rev-vdW-DF2 run on reaction CH3OH* → CH3* + OH* on Ir(111) precovered with 1.9 hfac per nm², 1.61 nm² cell, hfac: hexafluoroacetylacetonate (remark: this method missed its lab check on clean surfaces' barriers; the clean surface's cell may differ in width) finished: ETS(covered) − ETS(clean), both relative to the gas phase = -0.22 eV